alpha-quartz SiO<sub>2</sub>, Na–C defect pair (Na<sub>i</sub>–C<sub>O</sub>), charge -1, atom: C with 3 Si at 1.75 to 1.76 Å, part of the defect
functional: r2SCAN
net Bader charge on C in the ground state: -2.78 e

pristine Mo(110), C atom (in C4H12N2Sn; bonded to 3 H and N; one of 4 alike) of reacted Sn(NMe2)4 (split into C4H12N2Sn (on Mo) and 2 × C2H6N (on Mo)), areal coverage of 0.89 per square nanometer
functional: r2SCAN on r2SCAN+rVV10 geometries
remark: other products may be lower; the hole is probably overscreened in this small cell; a charge-transfer final state, so the main line may lie higher
Bader charge on C in the core-hole state, including the charge of the hole: -0.75 e
adsorbate Bader electron gain in the core-hole state (overstates charge transfer): 0.78